Calculated properties

Rb4Bi3SbSe8 in R-3m
functional: r²SCAN+rVV10
Rb 4p orbital occupancy per atom: 6.0
centroid of the occupied Rb 4p PDOS (E_VBM = 0): -10.92 eV
Bi 6s orbital occupancy per atom: 2.0
centroid of the occupied Bi 6s PDOS (E_VBM = 0): -10.00 eV
Bi 6p orbital occupancy per atom: 2.3
Sb 5s orbital occupancy per atom: 2.0

Gd2O9W2 in P-1
functional: DFT-r2SCAN
O 2p orbital occupancy per atom: 4.8
centroid of the occupied O 2p PDOS (E_VBM = 0): -2.38 eV

AlAs4In3 in P-43m
functional: r²SCAN+rVV10
In 5s orbital occupancy per atom: 1.0
centroid of the occupied In 5s PDOS (E_VBM = 0): -5.77 eV
In 5p orbital occupancy per atom: 1.7
Al 3p orbital occupancy per atom: 1.7
As 4s orbital occupancy per atom: 1.5
centroid of the occupied As 4s PDOS (E_VBM = 0): -10.62 eV

Ca2Ir in C2/m
functional: DFT-r2SCAN
Ir 5d orbital occupancy per atom: 8.7
barycentre of the filled part of the Ir 5d band referenced to the Fermi energy: -1.95 eV